Calculated properties

Q: What does HSE06 on r2SCAN geometries give for 30° Shockley partial dislocation with an He interstitial in cubic C in Fd-3m (Burgers vector 1/6⟨112⟩, line along ⟨110⟩, glide plane (111), core structure: glide set, with its core atoms paired along the line, one defect per 10.1 Å of line) (remark: the same calculation in r2SCAN missed its lab check in Si)?
A: The binding energy to the dislocation (positive if they attract, Fermi level 0.07 eV above the valence band) is 3.41 eV and the binding energy to the dislocation (positive if they attract, Fermi level 5.13 eV above the valence band) is 3.41 eV.

Task: estimate the binary-encounter-Bethe (BEB) theory on G0W0 levels//ωB97X-D3(BJ) result for gaseous AlH2Et (name: ethyldihydridoaluminium) (remark: not checked against measurements).
Answer: electron-impact ionization rate coefficient (Maxwellian electrons, kT = 2 eV) 2.5e-16 m³/s, electron-impact ionization rate coefficient (Maxwellian electrons, kT = 3 eV) 2.2e-15 m³/s, electron-impact ionization rate coefficient (Maxwellian electrons, kT = 5 eV) 1.5e-14 m³/s and electron-impact ionization rate coefficient (Maxwellian electrons, kT = 10 eV) 7.7e-14 m³/s

Task: estimate the HSE06 on r2SCAN geometries result for an In atom (bonded to 5 O and 1 H; to 6 O without the defect; 2.16 Å from the defect) at an O vacancy holding one H (charge +1; as H on metal; the missing O was bonded to 2 In and 1 Ga; nearest metals In at 1.8 Å, In at 2.2 Å, Ga at 2.8 Å, In at 3.2 Å and In at 3.6 Å) in amorphous In-Ga-Zn oxide (In:Ga:Zn = 10:1:1) (remark: such values missed their lab check, which had only other elements; a learned potential made the glass).
Answer: quadrupole coupling C_Q of ¹¹⁵In 243 MHz

Q: What does harmonic transition-state theory on RPBE//rev-vdW-DF2 give for the reaction Rh(Me-amd)(CO)2* → Rh(Me-amd)(CO)* + CO* on Rh(111) precovered with 7.6 CO per nm² (1.57 nm² cell, Me-amd: N,N'-dimethylacetamidinate) (remark: may be too fast, as any rise to the separated fragments isn't counted; the reactant is unbound in this method, so this means little)?
A: The log10 of the forward rate constant in s⁻¹ (200 °C) is 13.0, the log10 of the forward rate constant in s⁻¹ (300 °C) is 13.1 and the log10 of the forward rate constant in s⁻¹ (400 °C) is 13.1.